DFT results

According to GGA-PBEsol, the ordered CdS0.8Se0.2(11-20) surface [R3m] (4.2-Å-thick slab) has an IP of 5.9 eV.
At the GGA-PBE level, the (0001) surface of trigonal Te [P3121] (6.0 Å film) shows a mean nearest-neighbor separation of 3.094 Å, a film thickness t from the outermost nuclear positions of 3.374 Å and a minimum nearest-neighbour distance of 3.094 Å.
At the GGA-PBE level, the barium disilicide(110) surface [I4_1/amd] (6.6-Å-thick slab) shows a surface energy σ of 0.5 J/m2.
According to GGA-PBE, the ordered W0.5Mo0.5Si2(001) surface [I4_1/amd] (15.6-Å-thick slab) has an electron work function of 4.5 eV.